HfNbTi₂O₈ in Cmmm, orthorhombic, (010) slab, 10.0 Å film by r²SCAN (remark: doubtful) → maximum spin magnetic moment on a single atom 0.667 Bohr magnetons
delafossite CuInO2 in R-3m, Pd substituting for In, 1 in 7 by PBEsol+SOC → total magnetization of the cell 0.942 Bohr magnetons, maximum spin magnetic moment on a single atom 0.520 Bohr magnetons, magnitude of the largest atomic orbital magnetic moment 0.038 Bohr magnetons
Mg₆In₂Ga in P6̄2m, hexagonal, neutral Mg vacancy (V(Mg)) (13-fold site), 27-atom cell by optPBE-vdW → density of states N(E) averaged over approximately E_F ± 0.4 eV 0.344 states/eV per atom
Sc₃Cu in Immm, orthorhombic, (010) slab, 7.1 Å film by r²SCAN → mean distance to the closest neighbouring atom 2.712 Å, film thickness measured between the outermost atomic centers 5.217 Å, shortest interatomic distance 2.657 Å
TaMo2Se4S2 in Cm by OFR2 → density of states N(E) averaged over approximately E_F ± 0.4 eV 0.356 states/eV per atom
PdFeOTe in P4/nmm, tetragonal by PBEsol → cell length a 3.871 Å, lattice constant c 8.282 Å, calculated density 8.184 g cm⁻³, mean distance to the closest neighbouring atom 2.332 Å, shortest interatomic distance 1.937 Å
YZr4O9 in P1 by AM05 (remark: doubtful: the average over energy may be far from the value at the Fermi level itself, and can even change the other way) → density of states N(E) averaged over approximately E_F ± 0.4 eV 0.306 states/eV per atom
Ca2AuAg in Fm-3m, Pb substituting for Au, 1 in 8 by WC → density of states N(E) averaged over approximately E_F ± 0.4 eV 0.589 states/eV per atom
Zr2PtGe2 in C2/m by vdW-DF3-opt2 → ΔE_f -0.90 eV per atom
ZrPd2Sb in P63/mmc, (10-10) surface, 7.7 Å film by PET-MAD-S 1.6 (machine-learned potential) → E_surf 1.41 J m-2
Ba₈RhAu₄ in R3̄m, rhombohedral, neutral Au vacancy (V(Au)) (site 1 of 2), 26-atom cell, from the pure elements by rev-vdW-DF2 (remark: doubtful: it includes the strain energy of another functional's geometry) → defect formation energy 0.94 eV
Ge₅Si in R32, rhombohedral, Sn at the Si position (Sn(Si)), 1 in 8 by r²SCAN → substitutional energy 0.31 eV